DFT results

- Ti2Ni2GeSi3 (#6): LDA (remark: without LO-TO splitting) highest-frequency Γ mode without LO–TO splitting 397 cm-1
- cobalt nickel cadmium nitride (Co3Ni3Cd2N2) (#47): PBE magnetic moment per atom 0.3 μB per atom
- Ta4Ge3 (C2/m): LDA average DOS within approximately ±0.2 eV of the Fermi level 0.624 states/eV per atom
- scandium gold silicide (ScAuSi) (#187), biaxially strained by -1% in the (0001) plane: PBEsol strain energy 3.522 meV atom⁻¹, ⟨σ∥⟩ (tension positive) -3.265 GPa
- Ti4CN3 (#65), biaxially strained by +1% in the (001) plane: r2SCAN calculated bandgap energy 0.0 eV
- barium strontium chromium oxide (BaSrCr2O6) (#225): r2SCAN magnetic moment per atom 0.0 μB per atom
- strontium titanium tin oxide (Sr2TiSnO6) (#123), external pressure of 4 GPa: PBEsol unit cell dimension a 3.959 angstrom, unit-cell edge length c 7.885 angstrom, calculated density 5.882 g/cm3, average nearest-neighbor distance 2.108 angstrom, minimum first-shell coordination distance d_min of Sn 1.980 angstrom, d_max from Sn to its first coordination shell 2.041 angstrom
- PtCo3GeSi3 (Pm), -1.2% biaxial strain in the (001) plane: MACE-MPA-0 (machine-learned potential) atomic volume 13 Å^3/atom